Calculated properties

According to r2SCAN+rVV10, a surface Cu atom (bonded to 9 Cu, and to Cl of the adsorbate; 0.1 Å above the adsorbate-free surface's top heavy atom; one of 4 alike) beside reacted MoOCl4 (split into Cl3MoO (on Cu) and Cl (on Cu)) on clean Cu(111) surface (θ = 1.14 nm⁻²) (remark: other products may be lower) has a shortest Cu–Cu bond length of 2.50 Å, an upper end of the Cu–Cu bond-length range of 2.57 Å and a Cu–Cl bond length to the adsorbate of 2.55 Å.